DFT results

Crystal & Case & Functional & Theoretical smallest valence-to-conduction band gap at the same k-point [eV] \\
\hline
Hf2ZrS6 & sheet & DFT-PBEsol & 1.149 \\